Relaxed structures from a DFT study of Cu on Al's site in InAl3As4 (P-43m)

They can include metastable forms and reference structures, such as a clean host or a free molecule. Learned potentials proposed many of the starting structures, and made any amorphous part.

A periodic cell (Al17As24CuIn6, charge +2, net moment 2 μB), relaxed in DD-RSH-CAM:
48
Lattice="-5.7807 -5.7807 5.7807 -5.7807 5.7807 5.7807 -5.7807 0 -11.5614" pbc="T T T"
As -7.295 -1.481 -10.037
As -7.442 1.621 -7.361
As -10.046 -1.519 -7.258
In -5.717 0.122 -5.893
Al -8.588 -2.878 -5.82
In -11.604 -5.68 -5.702
In -11.562 -0.12 -5.686
Al -8.757 2.942 -5.743
As -7.239 -1.433 -4.352
As -10.082 1.471 -4.253
As -9.954 -4.183 -4.248
Cu -11.549 -2.916 -2.882
Al -8.625 0.001 -2.914
Al -2.888 -0.014 -2.894
Al -11.562 2.904 -2.893
Al -5.78 2.882 -2.909
Al -14.509 -0.009 -2.822
As -9.958 -1.592 -1.558
As -7.238 -4.248 -1.516
As -4.256 -1.525 -1.514
As -13.025 1.475 -1.527
As -7.286 1.526 -1.516
As -10.038 4.304 -1.545
In -11.53 -0.077 -0.061
Al -8.598 -2.903 0.031
In -5.805 -0.04 -0.042
Al -8.677 2.899 -0.011
As -10.029 -4.256 1.503
As -13.054 -1.513 1.484
As -7.263 -1.496 1.532
As -10.041 1.472 1.466
As -4.353 1.515 1.502
As -7.293 4.257 1.518
Al -2.963 -0.002 2.839
Al -11.535 2.904 2.83
Al -5.779 -2.895 2.906
Al -14.393 0.013 2.89
Al -8.673 -0.011 2.892
Al -5.822 2.878 2.953
As -7.305 -4.26 4.273
As -10.071 -1.501 4.26
As -4.355 4.324 4.346
As -7.299 1.438 4.351
Al -8.753 -2.942 5.745
In -11.55 -0.022 5.803
Al -8.667 2.887 5.803
As -10.05 1.508 7.306
As -7.427 -1.639 7.386

A periodic cell (Al17As24CuIn6, charge +2), relaxed in DD-RSH-CAM:
48
Lattice="-5.7807 -5.7807 5.7807 -5.7807 5.7807 5.7807 -5.7807 0 -11.5614" pbc="T T T"
As -7.313 -1.479 -10.019
As -7.445 1.628 -7.358
As -10.06 -1.515 -7.263
In -5.708 0.124 -5.906
Al -8.576 -2.85 -5.823
In -11.635 -5.654 -5.66
In -11.573 -0.125 -5.684
Al -8.767 2.937 -5.737
As -7.216 -1.428 -4.368
As -10.103 1.478 -4.267
As -9.905 -4.154 -4.201
Al -8.602 0.033 -2.972
Cu -11.559 -2.928 -2.885
Al -2.893 -0.018 -2.889
Al -11.561 2.915 -2.892
Al -5.77 2.88 -2.899
Al -14.521 0.027 -2.808
As -9.902 -1.597 -1.618
As -7.201 -4.281 -1.516
As -4.269 -1.533 -1.524
As -13.021 1.484 -1.516
As -7.292 1.514 -1.527
As -10.028 4.301 -1.545
In -11.549 -0.121 -0.102
Al -8.581 -2.948 -0.005
In -5.804 -0.022 -0.036
Al -8.671 2.895 -0.017
As -10.036 1.442 1.449
As -10.029 -4.249 1.491
As -13.059 -1.515 1.483
As -7.275 -1.511 1.5
As -4.374 1.498 1.512
As -7.294 4.257 1.522
Al -11.534 2.893 2.821
Al -5.789 -2.901 2.898
Al -14.366 0.011 2.915
Al -8.673 -0.041 2.892
Al -2.978 0.014 2.856
Al -5.829 2.883 2.958
As -7.316 -4.244 4.29
As -10.067 -1.516 4.282
As -7.314 1.433 4.345
As -4.358 4.343 4.359
Al -8.764 -2.946 5.791
In -11.54 -0.018 5.806
Al -8.676 2.891 5.803
As -10.052 1.508 7.31
As -7.433 -1.605 7.413

A periodic cell (Al17As24CuIn6, charge +4), relaxed in DD-RSH-CAM:
48
Lattice="-5.7807 -5.7807 5.7807 -5.7807 5.7807 5.7807 -5.7807 0 -11.5614" pbc="T T T"
As -7.319 -1.476 -10.015
As -7.492 1.636 -7.39
As -10.088 -1.527 -7.224
As -10.163 4.383 -7.16
In -5.691 0.159 -5.918
Al -8.575 -2.83 -5.799
In -11.586 -0.116 -5.662
Al -8.787 2.953 -5.737
In -11.662 -5.621 -5.631
As -7.2 -1.391 -4.382
As -10.108 1.487 -4.246
As -9.882 -4.119 -4.122
Al -8.586 0.029 -2.963
Cu -11.581 -2.901 -2.872
Al -2.894 0.003 -2.885
Al -11.573 2.913 -2.878
As -9.885 -1.645 -1.654
As -7.209 -4.234 -1.517
As -4.254 -1.515 -1.52
As -13.045 1.489 -1.516
As -7.29 1.553 -1.517
As -10.039 4.301 -1.529
In -11.557 -0.115 -0.107
In -5.812 -0.042 -0.058
Al -8.57 -2.927 0.046
Al -8.678 2.901 0.004
As -10.039 1.442 1.438
As -10.032 -4.235 1.504
As -13.054 -1.52 1.467
As -7.268 -1.474 1.53
As -4.366 1.546 1.543
As -7.312 4.269 1.539
Al -11.529 2.906 2.795
Al -11.554 -2.886 2.873
Al -5.806 -2.884 2.92
Al -14.349 -0.035 2.944
Al -8.682 -0.018 2.899
Al -3.01 -0.04 2.858
Al -5.844 2.907 3.003
As -7.327 -4.23 4.298
As -10.09 -1.482 4.265
As -7.322 1.438 4.363
Al -8.787 -2.923 5.753
In -11.544 -0.037 5.842
Al -8.679 2.891 5.8
As -10.071 1.548 7.32
As -7.474 -1.637 7.447
Al -8.776 0.022 8.759

A periodic cell (Al17As24CuIn6, charge +3, net moment 1 μB), relaxed in DD-RSH-CAM:
48
Lattice="-5.7807 -5.7807 5.7807 -5.7807 5.7807 5.7807 -5.7807 0 -11.5614" pbc="T T T"
As -7.312 -1.482 -10.021
As -7.469 1.627 -7.381
As -10.073 -1.53 -7.247
As -10.147 4.362 -7.183
In -5.693 0.138 -5.918
Al -8.57 -2.843 -5.814
In -11.575 -0.124 -5.677
Al -8.773 2.942 -5.741
In -11.647 -5.64 -5.65
As -7.199 -1.413 -4.379
As -10.101 1.479 -4.26
As -9.887 -4.141 -4.163
Al -8.592 0.022 -2.973
Cu -11.572 -2.94 -2.891
Al -2.888 -0.01 -2.892
Al -11.564 2.91 -2.888
As -9.897 -1.63 -1.644
As -7.193 -4.266 -1.516
As -4.255 -1.528 -1.527
As -13.031 1.482 -1.519
As -7.288 1.525 -1.526
As -10.028 4.297 -1.544
In -11.547 -0.124 -0.112
In -5.806 -0.042 -0.052
Al -8.572 -2.944 0.012
Al -8.67 2.893 -0.012
As -10.033 1.436 1.435
As -10.026 -4.245 1.493
As -13.05 -1.523 1.469
As -7.272 -1.498 1.51
As -4.369 1.517 1.522
As -7.299 4.258 1.527
Al -11.524 2.892 2.804
Al -11.549 -2.899 2.873
Al -5.797 -2.897 2.902
Al -14.348 -0.017 2.926
Al -8.674 -0.031 2.891
Al -2.994 -0.022 2.853
Al -5.833 2.893 2.977
As -7.319 -4.239 4.29
As -10.073 -1.505 4.266
As -7.312 1.432 4.351
Al -8.772 -2.937 5.769
In -11.535 -0.037 5.822
Al -8.673 2.887 5.798
As -10.059 1.524 7.31
As -7.45 -1.623 7.423
Al -8.754 0.021 8.751

A periodic cell (Al17As24CuIn6), relaxed in DD-RSH-CAM:
48
Lattice="-5.7807 -5.7807 5.7807 -5.7807 5.7807 5.7807 -5.7807 0 -11.5614" pbc="T T T"
As -7.284 -1.455 -10.034
Al -8.666 0.088 -8.669
As -10.01 -1.484 -7.294
As -7.351 1.665 -7.261
As -10.098 4.296 -7.242
Al -8.583 -2.891 -5.85
In -5.779 0.094 -5.837
In -11.562 -5.686 -5.732
In -11.584 -0.104 -5.738
Al -8.76 2.901 -5.71
As -9.995 -4.119 -4.296
As -7.248 -1.483 -4.323
As -10.105 1.446 -4.237
Cu -11.564 -2.911 -2.893
Al -14.445 -0.071 -2.891
Al -8.684 -0.073 -2.895
Al -2.89 -0.012 -2.89
Al -11.564 2.905 -2.89
Al -5.822 2.884 -2.911
As -7.252 -4.258 -1.488
As -10.006 -1.658 -1.498
As -4.265 -1.522 -1.5
As -13.021 1.444 -1.545
As -7.322 1.484 -1.525
As -10.057 4.321 -1.53
In -11.537 -0.102 -0.045
In -5.794 -0.004 -0.016
Al -8.69 2.897 -0.025
Al -8.611 -2.902 0.059
As -10.05 -4.27 1.522
As -13.113 -1.48 1.517
As -7.25 -1.502 1.54
As -10.057 1.474 1.47
As -4.313 1.521 1.491
As -7.297 4.259 1.501
Al -5.745 -2.893 2.909
Al -8.674 -0.003 2.89
Al -14.456 0.089 2.889
Al -11.544 2.89 2.866
Al -5.804 2.887 2.917
As -10.097 -1.506 4.239
As -7.297 -4.265 4.263
As -7.289 1.47 4.314
Al -8.738 -2.9 5.726
In -11.548 -0.004 5.794
Al -8.655 2.897 5.807
As -7.344 -1.654 7.282
As -10.025 1.488 7.306

A periodic cell (Al17As24CuIn6, charge +1, net moment 1 μB), relaxed in DD-RSH-CAM with forces of up to 0.12 eV/Å left:
48
Lattice="-5.7807 -5.7807 5.7807 -5.7807 5.7807 5.7807 -5.7807 0 -11.5614" pbc="T T T"
As -10.069 -1.512 -7.269
As -7.341 1.549 -7.326
As -10.081 4.304 -7.25
Al -8.646 -2.874 -5.788
In -5.753 0.048 -5.835
Al -8.698 2.906 -5.771
In -11.587 -5.73 -5.73
In -11.577 -0.046 -5.737
As -7.265 -1.475 -4.31
As -10.071 1.495 -4.273
As -10.012 -4.223 -4.225
As -13.119 -1.558 -4.214
Cu -11.567 -2.9 -2.887
Al -8.644 0.013 -2.918
Al -2.891 -0.007 -2.891
Al -11.565 2.895 -2.89
As -10.003 -1.564 -1.571
As -7.258 -4.266 -1.513
As -4.272 -1.515 -1.514
As -13.059 1.497 -1.506
As -7.281 1.518 -1.51
As -10.043 4.276 -1.517
In -11.546 -0.047 -0.05
Al -8.641 -2.908 0.005
In -5.787 -0.016 -0.014
Al -8.668 2.89 -0.001
As -10.044 -4.272 1.5
As -13.058 -1.508 1.489
As -7.283 -1.502 1.512
As -1.519 -1.501 1.516
As -10.049 1.479 1.479
As -4.309 1.517 1.516
As -7.288 4.269 1.513
Al -11.554 -2.893 2.878
Al -5.79 -2.896 2.901
Al -14.423 -0.005 2.903
Al -8.672 -0.004 2.89
Al -2.923 -0.005 2.877
Al -11.551 2.89 2.854
Al -5.8 2.893 2.927
As -7.303 -4.27 4.282
As -10.059 -1.504 4.266
As -7.296 1.479 4.304
Al -8.703 -2.906 5.778
In -11.554 -0.015 5.789
Al -8.676 2.887 5.785
As -10.065 1.514 7.291
Al -8.7 0.009 8.699

A periodic cell (Al17As24CuIn6, atomic moments summing to 1.2 μB), relaxed in r2SCAN with forces of up to 0.12 eV/Å left:
48
Lattice="-5.7807 -5.7807 5.7807 -5.7807 5.7807 5.7807 -5.7807 0 -11.5614" pbc="T T T"
As -7.303 -1.482 -10.037
As -10.064 -1.52 -7.265
As -7.326 1.586 -7.343
As -10.089 4.303 -7.244
In -5.768 0.066 -5.856
Al -8.641 -2.897 -5.777
Al -8.706 2.881 -5.776
In -11.566 -5.715 -5.709
In -11.577 -0.076 -5.714
As -7.247 -1.474 -4.318
As -10.083 1.49 -4.263
As -10.017 -4.197 -4.212
As -13.105 -1.574 -4.187
Cu -11.568 -2.914 -2.897
Al -8.651 -0.005 -2.915
Al -2.889 0.003 -2.89
Al -11.574 2.896 -2.887
Al -5.783 2.884 -2.908
As -10.016 -1.572 -1.588
As -7.251 -4.274 -1.516
As -4.267 -1.515 -1.511
As -13.056 1.489 -1.508
As -7.289 1.504 -1.516
As -10.046 4.293 -1.528
In -11.541 -0.072 -0.07
Al -8.647 -2.896 -0.023
In -5.789 -0.006 -0.011
Al -8.67 2.898 -0.013
As -10.045 -4.267 1.487
As -13.066 -1.511 1.481
As -7.289 -1.504 1.501
As -10.049 1.475 1.468
As -4.308 1.5 1.516
As -7.286 4.27 1.515
Al -5.799 -2.891 2.904
Al -14.423 0.017 2.874
Al -8.672 -0.005 2.892
Al -2.92 0.015 2.911
Al -11.543 2.89 2.856
Al -5.794 2.889 2.925
As -7.304 -4.265 4.3
As -10.063 -1.513 4.269
As -7.286 1.472 4.314
Al -8.701 -2.89 5.805
In -11.553 -0.006 5.784
Al -8.668 2.892 5.795
As -10.066 1.514 7.298
Al -8.698 -0.001 8.688
